transition-state theory on rev-vdW-DF2//r2SCAN+rVV10 predicts that the reaction O-Si(nPr)Cl2* + H2O → O-Si(nPr)Cl(OH)* + HCl (co-reactant's ligand exchange; following O-H* + Si(nPr)Cl3 → O-Si(nPr)Cl2* + HCl; the grafted Si is bonded to one O of the surface) on α-cristobalite SiO2(101) with 4.9 single silanols per nm² (1.63 nm² cell) (remark: r2SCAN+rVV10 missed its lab check on barriers) has a lg(r/s⁻¹) per free surface site, gas → TS, 1 Torr, 100 °C of -1.3, a lg(r/s⁻¹) per free surface site, gas → TS, 1 Torr, 200 °C of -0.7, a lg(r/s⁻¹) per free surface site, gas → TS, 1 Torr, 300 °C of -0.3, a lg(r/s⁻¹) per free surface site, gas → TS, 1 Torr, 400 °C of 0.0, a common logarithm of the rate constant in s⁻¹ for the adsorbed reactant to cross the barrier at 100 °C of 2.9 and a common logarithm of the rate constant in s⁻¹ for the adsorbed reactant to cross the barrier at 200 °C of 4.8.

transition-state theory on r2SCAN+rVV10 gives the etch step (*Si)3SiCl + HF(g) → (*Si)3SiF + HCl(g) (HF replacing Cl) on Cl-terminated Si(111) (one Cl per surface Si atom) (1.15 nm² surface cell) (remark: this method missed its lab check on barriers; a higher saddle may lie on the way) a common logarithm of the rate in s⁻¹ per empty site for crossing the barrier from the gas at 1 Torr and 25 °C of -17.4, a common logarithm of the rate in s⁻¹ per empty site for crossing the barrier from the gas at 1 Torr and 250 °C of -8.7, a common logarithm of the rate in s⁻¹ per empty site for crossing the barrier from the gas at 1 Torr and 600 °C of -4.1, a log10 of the rate constant in s⁻¹ for passage from the adsorbed state through the TS at 25 °C of -11.5 and a log10 of the rate constant in s⁻¹ for passage from the adsorbed state through the TS at 250 °C of -2.0.